When Sc12Co6Cu in Im-3, cubic is calculated with r²SCAN, the mean atoms-in-molecules (AIM) basin volume for Sc is 13.9 Å^3, the mean atoms-in-molecules (AIM) basin volume for Co is 23.5 Å^3 and the mean atoms-in-molecules (AIM) basin volume for Cu is 34.1 Å^3.

We ran r²SCAN on ordered Sr0.5Ca0.5Au in Amm2, orthorhombic and found that its mean atoms-in-molecules (AIM) basin volume for Sr is 20.0 Å^3, its mean atoms-in-molecules (AIM) basin volume for Ca is 15.7 Å^3 and its mean atoms-in-molecules (AIM) basin volume for Au is 37.0 Å^3.

When RaCdF4 in Cmc2_1, orthorhombic is calculated with r²SCAN, the mean atoms-in-molecules (AIM) basin volume for Ra is 28.4 Å^3, the mean atoms-in-molecules (AIM) basin volume for Cd is 14.6 Å^3 and the mean atoms-in-molecules (AIM) basin volume for F is 16.0 Å^3.

When CoNiGa3 in P2/m, monoclinic is calculated with r²SCAN, the mean atoms-in-molecules (AIM) basin volume for Co is 12.4 Å^3, the mean atoms-in-molecules (AIM) basin volume for Ni is 12.8 Å^3 and the mean atoms-in-molecules (AIM) basin volume for Ga is 14.4 Å^3.

When Tl4CaCdO8 in R3m, rhombohedral is calculated with r²SCAN, the mean atoms-in-molecules (AIM) basin volume for Tl is 17.2 Å^3, the mean atoms-in-molecules (AIM) basin volume for Ca is 13.9 Å^3, the mean atoms-in-molecules (AIM) basin volume for Cd is 14.3 Å^3 and the mean atoms-in-molecules (AIM) basin volume for O is 14.8 Å^3.

When La3Pd8Zn3 in C2/m, monoclinic is calculated with r²SCAN, the mean atoms-in-molecules (AIM) basin volume for La is 20.8 Å^3, the mean atoms-in-molecules (AIM) basin volume for Pd is 20.2 Å^3 and the mean atoms-in-molecules (AIM) basin volume for Zn is 14.4 Å^3.

We ran r2SCAN+rVV10 on Ra2AsBr in R-3m, rhombohedral and found that its mean atoms-in-molecules (AIM) basin volume for Ra is 35.6 Å^3, its mean atoms-in-molecules (AIM) basin volume for As is 49.4 Å^3 and its mean atoms-in-molecules (AIM) basin volume for Br is 46.0 Å^3.

When Ra2Cu(PO4)2 in C2/m, monoclinic is calculated with r2SCAN+U, the mean atoms-in-molecules (AIM) basin volume for Ra is 28.8 Å^3, the mean atoms-in-molecules (AIM) basin volume for Cu is 13.6 Å^3, the mean atoms-in-molecules (AIM) basin volume for P is 2.9 Å^3 and the mean atoms-in-molecules (AIM) basin volume for O is 16.4 Å^3.